Calculated properties

La/W co-substituted anatase TiO₂ with 2 La and 1 W on the Ti sublattice per 8 f.u., lowest in energy of the arrangements tried, cell shape and volume relaxed, space group P1, parent anatase cell axes with a ≤ b | PBEsol on r2SCAN+rVV10 geometries (remark: not checked against measurements; the anatase cell is probably only metastable; the anatase cell is partly reconstructed) | average a-axis dynamical effective charge of titanium 5.01 e | average Z*bb(Ti) 4.96 e | average Z*bb(La) 4.47 e
NH_ads → H_ads + N_ads on the (111) surface of platinum | harmonic transition-state theory on r2SCAN+rVV10//rev-vdW-DF2 (remark: the same calculation in rev-vdW-DF2 missed its lab check on barriers) | log10 of the rate constant of the forward reaction in s⁻¹ at 200 °C 0.5 | log10 of the rate constant of the forward reaction in s⁻¹ at 300 °C 2.8 | log10 of the rate constant of the forward reaction in s⁻¹ at 400 °C 4.4 | log10 of the reverse rate constant in s⁻¹ at 300 °C, per site at unit coverages 3.7
clean MgO(100) surface, Cl atom (bonded to Ta, and to Mg of the surface; one of 4 alike) of intact adsorbed TaCl5, coverage 0.71 × 10¹⁴ cm⁻² | PBEsol ΔSCF on r2SCAN+rVV10 geometries (remark: its lab check passed, but had no case like this; a bond of the surface opens) | Cl 2p3/2 BE (vs. E_vac of the adsorbate-free surface, one-point calibration to experiment) 203.61 eV
bare La₂O₃(0001) in its hexagonal polymorph, ordered monolayer of the sulfonic acid C6H6O3S (R-SO3H → RSO3* + H*, R = phenyl, H* on a surface anion), packing density 2.99 molecules/nm², 2 per supercell | rev-vdW-DF2 (remark: includes a rearrangement of the surface) | average number of molecule–surface bonds 4.5 per molecule | average O–La bond length (molecule–surface) 2.81 Å
monoclinic zirconia in P2₁/c, vanadium dopant on a Zr site, most stable configuration of each charge state | HSE06 (remark: the supercell may bias an open shell's anisotropy; not checked against measurements) | change in formation energy per unit tensile biaxial strain in the (001) plane for charge state -1 with the Fermi level at the valence band maximum 24 meV/% | strain coefficient of the formation energy for uniaxial stress along [100], tension positive, charge state q = -1, EF = VBM -21 meV/%
amorphous In-Ga-Zn oxide (In:Ga:Zn = 1:4:1), Ga atom (bonded to 4 O; 3.91 Å from the defect) at an O vacancy (charge 0; the missing O was bonded to 1 In and 2 Ga; nearest metals Ga at 1.3 Å, In at 1.9 Å, Ga at 2.0 Å, Zn at 3.3 Å and Ga at 3.4 Å) | r2SCAN (remark: such values missed their lab check; a learned potential made the glass) | ⁷¹Ga quadrupolar coupling constant C_Q 13.2 MHz | EFG tensor asymmetry 0.63
alpha-PbO₂-type polymorph of TiO₂ with 1 magnesium and 1 tungsten co-substituted for titanium in every 16 formula units, relaxed to zero stress, lowest-energy configuration sampled | LDA (remark: the same calculation in r2SCAN+rVV10 missed its lab check; these methods wrongly put other TiO2 phases below rutile; the α-PbO2-type cell's phonons weren't tested) | energy relative to rutile -8.9 meV per formula unit
gaseous GaH3, name: gallium trihydride | G0W0@ωB97X-D3(BJ)//ωB97X-D3(BJ) (remark: not checked against measurements) | binding energy of occupied level 2, counted from the highest, with levels of like energy grouped 15.8 eV | binding energy of occupied level 3, counted from the highest, with levels of like energy grouped 26.6 eV
Ga on Hf's site near the interface of amorphous HfO2 on amorphous InGaZn4O7, 2.1 Å into the amorphous HfO2 from interface 2, at a site bonded to 8 O | HISS (remark: one site in one model; shallow levels aren't counted) | equilibrium trap charge state with EF at Ev of a-InGaZn₄O₇ 2 e | charge state of lowest formation energy at the conduction band minimum of amorphous InGaZn₄O₇ -1 e
amorphous oxide of In and Ga in the atomic ratio 1:5, O atom (bonded to 3 Ga at 1.82 to 1.92 Å), pristine structure from quench run 6 | HSE06 on r2SCAN geometries (remark: such values missed their lab check; a learned potential made the glass) | nuclear quadrupole coupling constant C_Q of ¹⁷O 4.20 MHz
zinc-blende Si₀.₅Ge₀.₅, Fᵢ-Oᵢ complex, an ordered alloy, charge +1, Cs symmetry, atom: the defect's O, with 1 Si and 1 Ge as neighbours | r2SCAN | largest principal self-force constant with all other atoms frozen 41.9 eV/Å² | second-largest eigenvalue of the single-atom Hessian (all other atoms frozen) 11.2 eV/Å² | on-site IFC (softest axis, other atoms fixed) 2.25 eV/Å²
Sc in place of one Al atom 4.7 Å below the Al-terminated θ-CuAl2(001) surface | RPBE on rescaled rev-vdW-DF2 geometries (remark: the same calculation in rev-vdW-DF2 missed its lab check on pure metals) | substitution energy E_sub (Sc on the Al site, elemental solid reference states) -0.72 eV
rutile GeO2 in P42/mnm, Hg on Ge's site, net spin 1 μB at charge +1 and 2 μB at charge 0 | HISS (remark: such barriers missed their lab check, and real ones can be far lower) | ΔEb for electron capture, q = +1 (classical, from potential energy curves along the configuration coordinate) 1.65 eV | nonradiative electron capture barrier in the Marcus approximation, charge state +1 before capture 2.27 eV | classical barrier for hole capture at charge state 0 (configuration-coordinate diagram) 0.00 eV | activation barrier for capture of a hole at charge 0, Marcus model 0.00 eV
antipolar orthorhombic (Pbca) Hf0.5Zr0.5O2 with Mg on 6.25% of the cation sites and compensating vacancies on 3.12% of the O sites, clamped to the polar phase's (111) plane at -2% biaxial strain, in its own lowest orientation, one quasi-random Hf15Zr15Mg2O62 cell | PBEsol (remark: not checked against measurements) | relative energy with respect to the ferroelectric Pca2_1 film -14.2 meV per formula unit
amorphous-phase Ru₂₄Mo₃₆N₄₀, melt-and-quench method | PBEsol (remark: a learned potential made the glass) | d_min(Ru–Ru) 2.48 Å | shortest Ru–Mo nearest-neighbor distance 2.39 Å | shortest Ru–N nearest-neighbor distance 1.91 Å | d_min(Mo–Mo) 2.52 Å | shortest Mo–N nearest-neighbor distance 1.87 Å | d_min(N–N) 2.39 Å
homogeneous gas reaction in which SiH₂I₂ and SnCl₄ swap ligands to yield SiHClI₂ and SnHCl₃ | ωB97X-D3(BJ) | Si-Cl distance (new bond, first product) 2.03 Å | MBO(Si–Cl) for the new bond in the first product 1.21 | Hirshfeld partial charge on the Si atom of the first product 0.25 e | r(Sn–H) for the bond formed in the second product 1.69 Å | Sn–H Mayer bond order in the second product (new bond) 0.91 | partial atomic charge of tin in the second product (Hirshfeld method) 0.55 e
gaseous TeEtF, name: ethylfluorotellurium | binary-encounter-Bethe (BEB) theory on G0W0 levels//ωB97X-D3(BJ) (remark: this method missed its lab check) | peak total electron-impact ionisation cross-section 12.1 Å²
Ge(111):H (1 H per top Ge), etch step (*Ge)GeH3 → *GeH + GeH2(g) (GeH2 leaving), A_cell = 1.25 nm² | RPBE//r2SCAN+rVV10 (remark: r2SCAN+rVV10 missed its lab check on desorption) | reaction energy to separated products 1.79 eV
amorphous Al₂O₃ film on amorphous In₃GaZn₂O₈, O vacancy (charge 0; 5.2 Å into the amorphous In3GaZn2O8 from the interface; nearest its centre are Zn at 1.5 Å, Zn at 1.8 Å and In at 2.0 Å) in a stack | PBEsol on HSE06 geometries (remark: atoms' shifts narrowly missed their lab check; one small model of the interface) | initial-state Zn 2p BE with the defect minus that without it, for one atom 1.5 Å from the defect center 0.83 eV | initial-state Zn 2p BE with the defect minus that without it, for one atom 1.8 Å from the defect center 0.56 eV | initial-state In 3d BE with the defect minus that without it, for one atom 2.0 Å from the defect center 0.30 eV | initial-state O 1s BE with the defect minus that without it, for one atom 2.6 Å from the defect center 0.24 eV | initial-state In 3d BE with the defect minus that without it, for one atom 2.6 Å from the defect center 0.21 eV | initial-state O 1s BE with the defect minus that without it, for one atom 2.7 Å from the defect center 0.26 eV
Si2N2O in Cmc21, C on N's site next to a vacancy of N, in its lowest form at each charge | r2SCAN (remark: the supercell may bias an open shell's anisotropy; not checked against measurements) | lowest eigenvalue of the elastic dipole tensor in charge state -1, with the Fermi level at the VBM (positive for lattice expansion) -9.8 eV | P2 (principal elastic dipole components ordered P1 ≤ P2 ≤ P3, positive = expansive), q = -1, EF = E_VBM 4.6 eV | highest elastic dipole principal value for the defect with charge -1, Fermi level at the top of the valence band (expansion positive) 16.4 eV
Co in P63/mmc, triangular 10-atom Co islands on the (0001) surface, unreconstructed, one layer high on the crystal's own sites, 6×6 cell, one bounded by A steps (square microfacets) and one by B steps (triangular microfacets) | PBEsol (remark: not checked against measurements; includes the corners and the periodic images) | excess energy of the island bounded by A steps over that bounded by B steps 508 meV | energy difference between A-step and B-step islands (EA − E_B) per atomic spacing of perimeter 37.8 meV
the reaction Rh(acac)(CO)2(g) + 3 HCOOH(g) → Rh(s) + 10 CO(g) + 13/2 H2(g), acac: acetylacetonate | rev-vdW-DF2 (remark: this method missed its lab check, putting depositions too far uphill) | reaction energy (electronic) 11.88 eV | ΔG_rxn (200 °C, each gas at 1 bar) 1.72 eV | ΔG_rxn (300 °C, each gas at 1 bar) -0.01 eV | ΔG_rxn (400 °C, each gas at 1 bar) -1.74 eV
ordered Hf₀.₅Zr₀.₅O₂ in Pc, Si_Hf-Sr_Hf complex, polar orthorhombic phase, Hf and Zr in alternate (001) planes, charge -2, C1 symmetry, local vibrational mode: the highest of 3 | r2SCAN (remark: its lab check passed, but had no case like this) | harmonic vibrational wavenumber 885 cm⁻¹ | harmonic vibrational frequency with silicon-30 substituted for the defect's silicon-28 atom 879 cm⁻¹
OH-terminated amorphous InGaZnO₄ (6.9 OH nm⁻²), band of the antisymmetric Si-Cl stretch of Cl bonded to Si (3 modes per cell) at the reacting site before the step O-Si(SiCl3)Cl2* + H2O → O-Si(SiCl3)Cl(OH)* + HCl (earlier: Si2Cl6 binds at O-H and loses Cl as HCl; SiCl3 = trichlorosilyl), 1.2 nm² per periodic cell | r2SCAN+rVV10 (remark: such values missed their lab check in r2SCAN+rVV10; one small patch, and a learned potential made the glass) | lowest harmonic frequency in the band 548 cm⁻¹ | harmonic frequency ω of the band's highest-frequency mode 579 cm⁻¹ | harmonic frequency ω seen with the IR field perpendicular to the surface plane 572 cm⁻¹ | harmonic IR band position for light polarized parallel to the surface 567 cm⁻¹
adjacent Nb-on-W and O-on-Se substitution pair in suspended monolayer 2H-WSe₂ | HSE06 (remark: depends on the cell's size; the carrier is lower when delocalised; such values missed their lab check) | (0/+1) charge transition level above the VBM -0.28 eV | (0/+1) charge transition level below the CBM 2.35 eV | Fermi-level position of the +1/0 charge-state transition, with the vacuum level as zero -5.75 eV
an O vacancy near the interface of orthorhombic HfO2(100) on amorphous SiO2, 1.9 Å into the amorphous SiO2 from interface 1, at a site bonded to 2 Si | HSE06 (remark: one site in one model; a metastable level; the defect moves or rebonds away from this site; not converged with the cell's size; this method missed its lab check; includes rebonding) | mass-weighted distortion ΔQ (+2/+1) 26.3 amu^½ Å
normal spinel magnesium aluminate, Agᵢ defect | DD-RSH-CAM (remark: a lower state may be missing; the carriers may be the host's own; a charge may not be stable; a further charge may be stable; this method missed its lab check) | highest stable defect charge state 5 e
the gas-phase protolysis Sn(CH3)4 + HCl → Sn(CH3)3Cl + CH4 | CCSD(T)//ωB97X-D3(BJ) (remark: the same calculation in ωB97M-V missed its lab check on activation energies; its basis overbinds saddles with such heavy atoms, so the barrier is probably too low) | ΔH‡(298 K) relative to separated reactants on the singlet surface 92.3 kJ/mol
m-hafnium oxide, W_Hf-Vac_O complex, charge +1, spin 1/2, on the O site with 4 Hf at a mean 2.20 Å, about C1 symmetry, nucleus: Hf with 7 O at 2.03 to 2.26 Å, 3.55 Å from the atom with the most spin | PBEsol on HSE06 geometries (remark: hardly checked against measurements for such a metal; the isotropic part lacks core polarization) | A_iso(¹⁷⁷Hf) 9.89 MHz | ¹⁷⁷Hf anisotropic hyperfine parameter b (A∥ = a + 2b) 0.63 MHz
Mn segregated to the coincidence interface between Ir(111) and N-terminated wurtzite AlN(0001̄), 0.77 nm² of interface per solute atom, surface cell ratio 4:3, relative rotation 30°, residual AlN strain 1% / 1% | PBEsol (remark: not checked against measurements; an idealized interface, with no sites tried inside the AlN) | solute binding energy at the most stable site relative to a substitutional site in bulk Ir, negative if bound -0.21 eV
initially clean buckled-dimer Si(100)-p(2×2) with 13.5 F atoms added per nm², one impact of a neutral 25 eV Ne atom, incident at 90° to the surface plane, undeflected path 0.72 Å from F and 1.81 Å from Si, respectively 1.0 Å above and 0.2 Å below the highest host atom, depth positive below that atom, target temperature 0 K | r2SCAN molecular dynamics (remark: one trajectory, not a mean) | kinetic energy of the substrate at t = 27.4 fs 9.80 eV | kinetic energy of the substrate at t = 34.4 fs 7.35 eV | kinetic energy of the substrate at t = 51.6 fs 8.72 eV | kinetic energy of the substrate at t = 80.6 fs 8.57 eV | kinetic energy of the substrate at t = 121.5 fs 9.14 eV | kinetic energy of the substrate at t = 148.1 fs 8.54 eV
BAs (boron arsenide) in F4̄3m, As-site Ge at the 30° B-core Shockley partial, Burgers vector 1/6⟨112⟩, line along ⟨110⟩, glide plane (111), core structure: glide set, with its core atoms paired along the line, one defect per 13.5 Å of line | r2SCAN (remark: not checked against measurements; includes the potential of a charged line, which depends on the cell) | ε(0/-1) − E_VBM,bulk at the core 0.22 eV